* reaction in which the HF₂⁻ anion in water splits the Si–N bond of Si(OH)-NH at one vertex of a Si₄(NH)₆ cage mimicking silicon nitride (all other vertices bearing H), 3 further explicit waters, etchant at 1 mol/L, direct path with no adduct: ωB97M-V/SMD//B3LYP-D4 (remark: this method missed its lab check; ωB97M-V's Si-N barriers are far below those from measured etch rates) gas-phase ΔEel part of the activation Gibbs energy at 25 °C 67.5 kJ mol⁻¹, ΔΔG‡_solv (continuum model, 25 °C) -106.0 kJ mol⁻¹, ZPE contribution to ΔG‡ at 25 °C 19.0 kJ mol⁻¹, finite-temperature enthalpy correction to the Gibbs free energy barrier (without ZPVE) at 25 °C -1.9 kJ mol⁻¹, entropy correction (-TΔS) to the Gibbs activation energy at 25 °C 58.5 kJ mol⁻¹
* clean Ru(0001), Si atom (in C2H6ClSi; bonded to 2 C and Cl, and to 2 Ru of the surface) of reacted SiMe2Cl2 (split into C2H6ClSi (on Ru) and Cl (on Ru)), coverage 0.99 per nm²: r2SCAN+rVV10 (remark: other products may be lower) shortest Si-C bond distance 1.87 Å, longest Si–C bond length 1.90 Å, Si-Cl bond distance 2.24 Å, minimum adsorbate–substrate bond length d(Si–Ru) 2.34 Å, distance from Si to the farthest surface Ru atom bonded to it 2.82 Å, height relative to the topmost heavy atom of the surface before adsorption 2.2 Å
* hydroxylated α-cristobalite SiO₂(101) (single silanols, 4.9 OH/nm²), Cl atom (in CHCl3MoO2; bonded to Mo; Cl-Mo 2.26 Å) of the adsorbed product of the step O-MoCl4* + HCOOH → O-MoCl3(O2CH)* + HCl (earlier: MoCl5 binds at O-H and loses Cl as HCl), coverage 0.61 per nm²: r2SCAN ΔSCF on r2SCAN+rVV10 geometries (remark: its lab check passed, but had no case like this; the product may have lower forms) binding energy Eb of the chlorine 2p3/2 level with respect to the vacuum level of the surface without adsorbates (calibrated to one measured line) 205.29 eV
* a-Si₂N₂O, one Ne atom, at one cell's bottleneck, in a ring of 5 Si, 4 N and 1 O atoms, centred 1.61 Å from the nearest atom of the undisturbed glass, closest contact Ne to O 2.12 Å: rev-vdW-DF2 on r2SCAN+rVV10 geometries (remark: not checked against measurements; a learned potential made the glass) activation energy for permeation, from the gas phase to the top of the easiest path through the glass 2.93 eV, energy barrier for diffusion along the easiest path through the glass (highest point minus lowest-energy site) 2.91 eV
* chlorine-passivated germanium (111) surface, reaction GeH4(g) + Cl* → H* + GeH3Cl(g) (exchange with a surface group; the two bonds swap partners) at a surface Ge atom, 1.25 nm² cell: transition-state theory on HSE06-D3(BJ)//r2SCAN+rVV10 (remark: not checked against measurements) common logarithm of the barrier-crossing frequency per free site, in s⁻¹, from the gas at 1 Torr and 300 °C -12.0, common logarithm of the barrier-crossing frequency per free site, in s⁻¹, from the gas at 1 Torr and 400 °C -9.8, common logarithm of the barrier-crossing frequency per free site, in s⁻¹, from the gas at 1 Torr and 500 °C -8.2, log10 k (s⁻¹) for barrier crossing from the adsorbed state, 300 °C -4.8
* hydroxylated (1̄11) face of monoclinic-phase HfO₂ bearing 2.3 terminal and 2.3 bridging OH groups per square nanometer, C atom (bonded to O and 2 C, and to O of the surface) of intact adsorbed acetone, coverage 0.76 per nm²: r2SCAN+rVV10 (remark: a bond of the surface opens) C-O bond distance 1.36 Å, C–C bond length 1.52 Å, d(C–O_surf) 1.53 Å, height relative to the topmost heavy atom of the surface before adsorption 1.0 Å
* the gas-phase reaction Al(CH3)3 + cyclo[NHSiH2NHSiH2] → Al(NHSiH2NHSiH2CH3)(CH3)2, second reactant: a molecular model of a silazane ring of two Si; surface modeled: silicon nitride: ωB97X-D3(BJ) (remark: a structure keeps a stray imaginary mode) entropy of activation at 298 K with respect to the free reactants (singlet channel, 1 bar standard state) -195.4 J/(mol K), vibrational zero-point component of Δ‡H on the singlet PES referenced to the separated reactants 12.8 kJ mol⁻¹
* gas-phase reaction Ru(tmm)(CO)2 + Si(CH3)(OSiH3)3 → Ru(Si(OSiH3)3)(CH3)(tmm)(CO)2, second reactant: a molecular model of a methyl; surface modeled: a low-k organosilicate; tmm: trimethylenemethane: transition-state theory with Eckart tunneling on r2SCAN-D4//ωB97X-D3(BJ) (remark: not checked against measurements; the pair has a much lower bound form, so the molecule may stay on the site instead) log₁₀ of the rate coefficient in cm³ molecule⁻¹ s⁻¹ at 100 °C in the high-pressure limit -22.3, log₁₀ of the rate coefficient in cm³ molecule⁻¹ s⁻¹ at 200 °C in the high-pressure limit -21.2, log₁₀ of the rate coefficient in cm³ molecule⁻¹ s⁻¹ at 300 °C in the high-pressure limit -20.4, log₁₀ of the rate coefficient in cm³ molecule⁻¹ s⁻¹ at 400 °C in the high-pressure limit -19.9
* amorphous InGaZnO₄ cooled from the melt at 270 K/ps, Zn atom (bonded to 4 O at 1.92 to 2.26 Å), defect-free, quenched sample 3: HSE06 on r2SCAN geometries (remark: such values missed their lab check; a learned potential made the glass) C_Q(⁶⁷Zn) 33.0 MHz
* non-crystalline In–Ga–Zn oxide with [In]:[Ga]:[Zn] = 3:2:1, In atom (bonded to 5 O at 2.03 to 2.34 Å), defect-free, quenched sample 1: LAK on r2SCAN geometries (remark: such values missed their lab check, which had only other elements; a learned potential made the glass) nuclear quadrupole interaction constant C_Q(¹¹⁵In) 177 MHz
* fluorinated (1̄11) facet of m-HfO₂ carrying 18.3 F per square nanometre, reaction Hf* + 4 F* + 4 Si(CH3)3(OCH3)(g) → Hf vacancy + Hf(OCH3)4(g) + 4 SiF(CH3)3(g) at a top Hf atom (originally bonded to already come out onto the surface, 6.3 Å from its site, and has 6 F), in a rebuilt form of the surface, 1.31 nm² cell: r2SCAN+rVV10 (remark: this method missed its lab check on which materials etch; the surface has many rebuilt forms, and lower ones may exist; the surface is metastable, as it has a lower form) ΔE_rxn per atom removed (overall reaction) 2.55 eV
* bare Cu(111), ordered monolayer of the carboxylic acid C7H5F9O2 (R-COOH → RCOO* + ½ H2, R = 1H,1H,2H,2H-perfluorohexyl): rev-vdW-DF2 (remark: not checked against measurements; a small difference, which magnifies errors) incremental reaction energy per added molecule (2.60 → 3.04 nm⁻², negative if exothermic) -1.7 eV, incremental reaction energy per added molecule (3.04 → 3.64 nm⁻², negative if exothermic) -1.0 eV
* self-trapped-hole peroxide center with net charge +2 in amorphous In-Zn mixed oxide ([In]:[Zn] = 5:1), on atoms within a few Å of an O site at the top of the valence band, originally bonded to Zn at 1.90 Å, In at 2.09 Å, In at 2.22 Å: DD-PBE0 (remark: a learned potential made the glass; not checked against measurements, and a related check on crystals missed; one site in one model) (0/+2) level's depth below the conduction band minimum 1.18 eV, (0/+2) level relative to the valence band maximum 1.48 eV
* sapphire (Al₂O₃), Sb substituting for Al, charge -3, spin 1/2, about C1 symmetry, nucleus: Al with 6 O at 1.82 to 1.99 Å, 4.65 Å from the atom with the most spin: PBEsol on HSE06 geometries (remark: this charge is never the stable one; the isotropic part lacks core polarization) isotropic ²⁷Al HFCC 42.7 MHz, axial part b of the aluminum-27 hyperfine interaction (A∥ = A_iso + 2b) 1.64 MHz
* non-crystalline In–Ga–Zn oxide with [In]:[Ga]:[Zn] = 2:1:1, O atom (bonded to 2 In and 1 Ga at 1.97 to 2.07 Å), defect-free, quenched sample 1: r2SCAN (remark: such values missed their lab check; a learned potential made the glass) ¹⁷O quadrupolar coupling constant C_Q 4.16 MHz, electric field gradient asymmetry parameter 0.31
* the gas-phase reaction BMe2(OEt) → BMe2 + OEt: a collision-limit estimate on ωB97M(2)//PBE0-D3(BJ) (remark: not checked against measurements) upper-limit estimate of log10(k∞ / s⁻¹) at T = 200 °C -43.2, upper-limit estimate of log10(k∞ / s⁻¹) at T = 300 °C -32.1, upper-limit estimate of log10(k∞ / s⁻¹) at T = 400 °C -24.3
* otherwise clean GaAs(001)-c(4×4)α, reaction AsH3(g) + CH3* → AsH2* + CH4(g) (exchange with a surface group; the molecule's H atom bonds to the surface group's C atom, and the rest of the molecule stays on the surface) at a surface Ga atom, a neighbouring As bears H, the dimer is the middle one of its block, 1.28 nm² cell: r2SCAN+rVV10 (remark: not checked against measurements) pre-reaction adsorption energy, negative when bound -0.54 eV, E(separated products) − E(separated reactants) -0.02 eV, energy change from separated reactants to products still adsorbed on the surface -0.21 eV, ΔE_des of the gaseous product 0.20 eV
* cubic RuSi (Pm3̄m), free-standing 1.09 nm thick (111) film, 13 atomic layers, both faces Si-terminated, 300 K, current along [1-21]: PBEsol + non-self-consistent spin-orbit coupling on rescaled r2SCAN geometries (remark: not checked against measurements) Sharvin conductance per unit width with EF shifted by -0.2 eV 8.40 G₀/nm, Sharvin conductance per unit width with EF shifted by -0.1 eV 7.52 G₀/nm, Sharvin conductance per unit width with EF shifted by +0.1 eV 6.26 G₀/nm, Sharvin conductance per unit width with EF shifted by +0.2 eV 6.11 G₀/nm
* S substituting for Al at the (211) twin boundary in θ-CuAl2, 2.71 solute atoms per nm²: r2SCAN (remark: may include another fault beside the boundary) minimum S-Cu distance 2.35 Å, minimum S-Al distance 2.36 Å, Q_Bader of solute S -1.63 e, solute-induced expansion normal to the boundary (relative to the clean boundary) 0.08 Å
* tetragonal La₃In₄Ge (I4/mcm), r2SCAN structure: HSE06 + Boltzmann transport with a constant mean free path (remark: not checked against measurements) transverse ordinary magnetoresistance Δρ/ρ0 (three-axis mean, B × mean free path = 100 T·nm) 6.3 %, transverse ordinary magnetoresistance Δρ/ρ0 (three-axis mean, B × mean free path = 1000 T·nm) 110 %, ordinary (orbital) longitudinal magnetoresistance averaged over three axes at a field–mean-free-path product of 100 T nm 3.6 %, ordinary (orbital) longitudinal magnetoresistance averaged over three axes at a field–mean-free-path product of 1000 T nm 38 %
* gaseous TiBr2: PBE0-D3(BJ) magnitude of the dipole moment 0.00 D, E(HOMO) -6.57 eV, calculated H-L gap 3.66 eV, ZPE 3.8 kJ mol⁻¹, S°_298 319 J/(mol K), strongest infrared absorption peak, harmonic wavenumber 395 cm-1
* interstitial Rh in amorphous Ti₃₅Al₁₅N₅₀, relaxed from the largest voids, mean over sites: RPBE on r2SCAN geometries (remark: the same calculation in r2SCAN missed its lab check; a learned potential made the glass; single hops understate the barrier to diffusion) lowest barrier for a single hop 1.01 eV, solution energy at the saddle point of the lowest-barrier hop, relative to bulk Rh 1.88 eV
* the reaction Al(CH3CH(CH2)CH3)3* + CoCl2* → Al(CH3CH(CH2)CH3)3Cl* + CoCl* on Al/Co-terminated CoAl(110): rev-vdW-DF2 (remark: this method puts whole depositions too far uphill; the program warned about an electronic state) energy change of the surface reaction, each species adsorbed on its own 0.02 eV
* diamond (C), vanadium at a substitutional site, neutral, 1 unpaired electron: r2SCAN (remark: rough, as its electronic state depends on the k-points) d_V–C (4 nearest C) 1.81 Å, radial force constant kr between V and each of its 4 nearest C neighbours 29.2 eV/Å²